First-principles data

Crystal & Symmetry & Theory & Result \\
\hline
PdMnZr$_4$ & #124 & DFT (r2SCAN) & quadrupole coupling size (Mn) 13.1 MHz; highest NQR line (Mn) 3.93 MHz; field gradient Vzz (Pd) -6.98 ×10²¹ V/m²; field gradient's asymmetry (Pd) 0.00; quadrupole coupling size (Pd) 111 MHz; highest NQR line (Pd) 33.4 MHz \\
TiPt4In & Cmcm & DFT (r2SCAN) & quadrupole coupling size (In) 300 MHz; highest NQR line (In) 50.0 MHz \\
ZrHfSc$_3$ & #12 & DFT (r2SCAN) & quadrupole coupling size (Zr) 26.6 MHz; highest NQR line (Zr) 7.55 MHz \\
Al$_2$EuCl$_8$ & #13 & r2SCAN+rVV10 & quadrupole coupling size (Al) 2.03 MHz; highest NQR line (Al) 0.591 MHz \\
SrNbRuAs2 & I-4m2 & DFT (r2SCAN) & quadrupole coupling size (Nb) 64.1 MHz; highest NQR line (Nb) 10.7 MHz; field gradient Vzz (Ru) 8.80 ×10²¹ V/m²; field gradient's asymmetry (Ru) 0.00; quadrupole coupling size (Ru) 97.9 MHz; highest NQR line (Ru) 29.4 MHz \\
RuVNb$_2$ & #123 & DFT (r2SCAN) & quadrupole coupling size (V) 4.43 MHz; highest NQR line (V) 0.949 MHz; field gradient Vzz (Ru) -3.91 ×10²¹ V/m²; field gradient's asymmetry (Ru) 0.00; quadrupole coupling size (Ru) 43.5 MHz; highest NQR line (Ru) 13.0 MHz \\
La3CoIn3Si2 & P-62m & DFT (r2SCAN) & quadrupole coupling size (Co) 65.9 MHz; highest NQR line (Co) 14.1 MHz; field gradient Vzz (In) -11.9 ×10²¹ V/m²; field gradient's asymmetry (In) 0.01; quadrupole coupling size (In) 223 MHz; highest NQR line (In) 37.1 MHz \\
AlCo$_2$Ti$_3$ & #123 & DFT (r2SCAN) & quadrupole coupling size (Al) 2.48 MHz; highest NQR line (Al) 0.743 MHz \\
ZnRhY & #63 & DFT (r2SCAN) & quadrupole coupling size (Zn) 23.6 MHz; highest NQR line (Zn) 6.95 MHz \\
MoCrSr$_4$O$_8$ & #12 & r2SCAN+U & quadrupole coupling size (Mo) 2.79 MHz; highest NQR line (Mo) 0.775 MHz \\
Sr2PdZn4Ga3 & P-4m2 & DFT (r2SCAN) & quadrupole coupling size (Pd) 114 MHz; highest NQR line (Pd) 34.3 MHz \\
Ba2Cu2CrF12 & P-1 & r2SCAN+U & quadrupole coupling size (Cu) 103 MHz; highest NQR line (Cu) 55.9 MHz; field gradient Vzz (Cr) -7.76 ×10²¹ V/m²; field gradient's asymmetry (Cr) 0.28; quadrupole coupling size (Cr) 28.2 MHz; highest NQR line (Cr) 14.3 MHz \\
MgAg6Zn & P-6m2 & DFT (r2SCAN) & quadrupole coupling size (Zn) 1.18 MHz; highest NQR line (Zn) 0.354 MHz \\
Li2GeVO5 & P4/nmm & r2SCAN+U & quadrupole coupling size (Ge) 0.042 MHz; highest NQR line (Ge) 0.007 MHz; field gradient Vzz (V) 11.1 ×10²¹ V/m²; field gradient's asymmetry (V) 0.00; quadrupole coupling size (V) 14.0 MHz; highest NQR line (V) 3.00 MHz \\
CaLaAsTe & R3m & r2SCAN+rVV10 & quadrupole coupling size (La) 9.84 MHz; highest NQR line (La) 2.11 MHz; field gradient Vzz (As) 1.71 ×10²¹ V/m²; field gradient's asymmetry (As) 0.00; quadrupole coupling size (As) 12.8 MHz; highest NQR line (As) 6.42 MHz \\
Sr$_4$Sb$_6$O$_{19}$ & #197 & DFT (r2SCAN) & quadrupole coupling size (Sb) 28.4 MHz; highest NQR line (Sb) 8.51 MHz \\
LiBH$_4$·H$_2$O & #14 & r2SCAN+rVV10 & quadrupole coupling size (B) 0.183 MHz; highest NQR line (B) 0.099 MHz; field gradient Vzz (O) -14.0 ×10²¹ V/m²; field gradient's asymmetry (O) 0.78; quadrupole coupling size (O) 8.64 MHz; highest NQR line (O) 2.37 MHz \\
TlGeICl$_2$ & #8 & r2SCAN+rVV10 & quadrupole coupling size (Cl) 25.0 MHz; highest NQR line (Cl) 12.5 MHz \\
IrAlSrO$_6$ & #149 & DFT (r2SCAN) & quadrupole coupling size (Al) 1.87 MHz; highest NQR line (Al) 0.537 MHz; field gradient Vzz (O) 7.21 ×10²¹ V/m²; field gradient's asymmetry (O) 0.52; quadrupole coupling size (O) 4.46 MHz; highest NQR line (O) 1.28 MHz \\
C$_8$H$_2$Ni$_2$O$_6$ & #148 & r2SCAN+rVV10 & quadrupole coupling size (H) 0.199 MHz; highest NQR line (H) 0.152 MHz \\
VMnRh2 & P4/mmm & DFT (r2SCAN) & quadrupole coupling size (Mn) 1.65 MHz; highest NQR line (Mn) 0.496 MHz; field gradient Vzz (Rh) 4.43 ×10²¹ V/m²; field gradient's asymmetry (Rh) 0.62 \\
NbTa$_4$GeB$_2$ & #140 & DFT (r2SCAN) & quadrupole coupling size (Nb) 68.9 MHz; highest NQR line (Nb) 11.5 MHz; field gradient Vzz (Ge) 3.14 ×10²¹ V/m²; field gradient's asymmetry (Ge) 0.00; quadrupole coupling size (Ge) 14.9 MHz; highest NQR line (Ge) 2.48 MHz \\
Pd$_2$OCl$_2$ & #141 & DFT (r2SCAN) & quadrupole coupling size (Cl) 35.6 MHz; highest NQR line (Cl) 17.8 MHz \\
Ba2MgZn3 & Cmcm & DFT (r2SCAN) & quadrupole coupling size (Mg) 8.04 MHz; highest NQR line (Mg) 2.40 MHz \\
Sr2Cu4GeP3 & P-4m2 & DFT (r2SCAN) & quadrupole coupling size (Ge) 95.9 MHz; highest NQR line (Ge) 16.0 MHz \\
Pd$_4$Ti & #87 & DFT (r2SCAN) & quadrupole coupling size (Pd) 76.3 MHz; highest NQR line (Pd) 21.4 MHz \\
Bi$_2$CaBa$_2$ & #72 & r2SCAN+rVV10 & quadrupole coupling size (Ca) 1.44 MHz; highest NQR line (Ca) 0.308 MHz; field gradient Vzz (Bi) 8.36 ×10²¹ V/m²; field gradient's asymmetry (Bi) 0.81; quadrupole coupling size (Bi) 85.3 MHz; highest NQR line (Bi) 13.4 MHz \\
BiLa$_2$Rb$_3$Te$_6$ & #12 & r2SCAN+rVV10 & quadrupole coupling size (Bi) 83.3 MHz; highest NQR line (Bi) 13.9 MHz \\
SCl$_7$I & #14 & r2SCAN+rVV10 & quadrupole coupling size (I) 2933 MHz; highest NQR line (I) 880 MHz \\
V$_2$Hf$_3$Ge$_3$ & #193 & DFT (r2SCAN) & quadrupole coupling size (V) 1.41 MHz; highest NQR line (V) 0.302 MHz; field gradient Vzz (Ge) 6.78 ×10²¹ V/m²; field gradient's asymmetry (Ge) 0.34; quadrupole coupling size (Ge) 32.2 MHz; highest NQR line (Ge) 5.31 MHz \\
Ga$_2$ZnNb & #123 & DFT (r2SCAN) & quadrupole coupling size (Zn) 12.5 MHz; highest NQR line (Zn) 3.76 MHz; field gradient Vzz (Ga) 7.34 ×10²¹ V/m²; field gradient's asymmetry (Ga) 0.41; quadrupole coupling size (Ga) 30.4 MHz; highest NQR line (Ga) 15.6 MHz \\
CaFr$_2$Br$_2$Cl$_2$ & #139 & r2SCAN+rVV10 & quadrupole coupling size (Cl) 6.97 MHz; highest NQR line (Cl) 3.50 MHz \\